## triclinic C4H10NO5P (P-1, No. 2)
HSE06 results
computed minimum direct band gap: 7.81 eV
computed band gap including spin-orbit coupling: 7.79 eV

## V2CrRh (P4/mmm)
r2SCAN results
bulk elastic modulus: 157 GPa

## orthorhombic BaPd2Ge3 (Cmcm, No. 63)
r2SCAN results
bare conduction-electron plasma energy Ep: 3.32 eV
minimum unscreened plasma energy over polarizations: 3.11 eV
lowest plasmon energy: 12.61 eV
−Re(ε)/Im(ε) at a wavelength of 633 nm: 0.30
fraction of incident sunlight absorbed by an opaque specimen: 40 %
luminous transmittance of a 10 nm thick film: 35 %

## trigonal SrCaCu2Ga2 (P-3m1, No. 164)
r2SCAN results
Vzz(Ga): 10.7 ×10²¹ V/m²
ηQ(Ga): 0.00
Ga quadrupolar coupling magnitude: 44.1 MHz
highest-frequency Ga NQR line: 22.1 MHz